Simulation summary

CaLaYCu6 (No. 191) / DFT-PBEsol / lowest optical phonon frequency at Γ (imaginary shown as negative) 35.98 cm^-1
Sr2NiCu (No. 194) / DFT-PBEsol / lowest optical phonon frequency at Γ (imaginary shown as negative) 15.54 cm^-1
rutile magnesium fluoride (No. 136), under biaxial strain of +3% in the (110) plane, other dimensions fixed / DFT-PBEsol / lowest optical phonon frequency at Γ (imaginary shown as negative) 104.0 cm^-1 / mean high-frequency relative permittivity 2.031 / long-wavelength index of refraction (isotropic average) 1.425 [observed: unstrained MgF2 (P42/mnm): refractive index 1.35 (at 4300 nm, Irtran-1); unstrained MgF2 (rutile, P42/mnm): electronic permittivity 1.9]
K2Li2MoO4 (C2/m) / DFT-PBEsol / lowest optical phonon frequency at Γ (imaginary shown as negative) 109.2 cm^-1
Mn2FeSi (No. 216) / DFT-PBEsol (remark: doubtful) / lowest optical phonon frequency at Γ (imaginary shown as negative) 265.7 cm^-1
La2PdNiSb2 (P-6m2) / PET-OMat-S (machine-learned potential) / lowest optical phonon frequency at Γ (imaginary shown as negative) -38.98 cm^-1
NiAg2Sn4 (No. 12) / PET-OMat-S (machine-learned potential) / lowest optical phonon frequency at Γ (imaginary shown as negative) 46.66 cm^-1
ordered TiGa0.75Al0.25 (No. 25) / DFT-PBEsol / lowest optical phonon frequency at Γ (imaginary shown as negative) 68.13 cm^-1
Rb2MgZn2S4 (No. 12) / SevenNet-0 (machine-learned potential) / lowest optical phonon frequency at Γ (imaginary shown as negative) 38.52 cm^-1
BaAlGeH (P3m1) / DFT-PBEsol / lowest optical phonon frequency at Γ (imaginary shown as negative) 106.6 cm^-1
FeCo4Sn5 (P4/mmm) / PET-OMat-S (machine-learned potential) / lowest optical phonon frequency at Γ (imaginary shown as negative) 29.09 cm^-1
MnCo4In5 (P4/mmm) / PET-OMat-S (machine-learned potential) / lowest optical phonon frequency at Γ (imaginary shown as negative) 50.34 cm^-1
ordered Mg0.5Zn0.5Se (No. 187), uniaxial strain ∥ [0001]: +3%, transverse dimensions constant / DFT-PBEsol / lowest optical phonon frequency at Γ (imaginary shown as negative) -123.8 cm^-1
YGa3Al2N6 (No. 21) / DFT-PBEsol / lowest optical phonon frequency at Γ (imaginary shown as negative) 149.5 cm^-1 / mean high-frequency relative permittivity 5.924 / long-wavelength index of refraction (isotropic average) 2.434
Mg3Y3Au2Cu (No. 189) / PET-OMat-S (machine-learned potential) / lowest optical phonon frequency at Γ (imaginary shown as negative) 64.69 cm^-1
LuZrFeGe2 (No. 12) / DFT-PBEsol / lowest optical phonon frequency at Γ (imaginary shown as negative) 85.52 cm^-1
ordered Ba0.5SrCa0.5SnTiO6 (No. 160) / MACE-MPA-0 (machine-learned potential) / lowest optical phonon frequency at Γ (imaginary shown as negative) -184.1 cm^-1
dimolybdenum phosphide (Mo2P) (No. 140) / DFT-PBEsol / lowest optical phonon frequency at Γ (imaginary shown as negative) 142.2 cm^-1
Ca3Hf2Se7 (No. 139) / PET-OMat-S (machine-learned potential) / lowest optical phonon frequency at Γ (imaginary shown as negative) -118.4 cm^-1
NaGaP (No. 12) / PET-OMat-S (machine-learned potential) / lowest optical phonon frequency at Γ (imaginary shown as negative) 97.26 cm^-1
Ru2Co8Ni (No. 12) / PET-OMat-S (machine-learned potential) / lowest optical phonon frequency at Γ (imaginary shown as negative) 131.3 cm^-1
MgSc3Cu2 (No. 123) / PET-OMat-S (machine-learned potential) / lowest optical phonon frequency at Γ (imaginary shown as negative) 88.48 cm^-1
H-type lanthanum disilicate, uniaxially strained by -0.75% along [010] / DFT-r2SCAN / lowest optical phonon frequency at Γ (imaginary shown as negative) 51.38 cm^-1 / mean high-frequency relative permittivity 3.465 / long-wavelength index of refraction (isotropic average) 1.861 [observed: unstrained La2Si2O7 (phase not stated): refractive index 1.762 (at 589 nm, greatest principal value)]
Co4ZnGa3 (P4/mmm) / DFT-HSE06 / lowest optical phonon frequency at Γ (imaginary shown as negative) 103.6 cm^-1
Cu3Mg (No. 221) / DFT-r2SCAN / lowest optical phonon frequency at Γ (imaginary shown as negative) 160.7 cm^-1
ordered LiGaSe1.5Te0.5 (No. 5) / SevenNet-0 (machine-learned potential) / lowest optical phonon frequency at Γ (imaginary shown as negative) 51.15 cm^-1
HgCuBrI (P3m1) / PET-OMat-S (machine-learned potential) / lowest optical phonon frequency at Γ (imaginary shown as negative) 12.80 cm^-1
Nb3CrAl2C2 (No. 156) / SevenNet-0 (machine-learned potential) / lowest optical phonon frequency at Γ (imaginary shown as negative) 57.69 cm^-1
Fe3Au2 (No. 123) / MACE-MPA-0 (machine-learned potential) / lowest optical phonon frequency at Γ (imaginary shown as negative) 40.48 cm^-1
ordered In0.5Al0.5P0.5Sb0.5 (No. 17) / DFT-PBEsol / lowest optical phonon frequency at Γ (imaginary shown as negative) 44.28 cm^-1
Fe5Pt6Pd (No. 65) / EAM (force field) / lowest optical phonon frequency at Γ (imaginary shown as negative) 73.82 cm^-1
ScPtAuAl (F-43m) / MACE-MPA-0 (machine-learned potential) / lowest optical phonon frequency at Γ (imaginary shown as negative) 56.10 cm^-1